r²SCAN+rVV10 run on Cd2Se3S (Pc) finished: K_0 = 63 GPa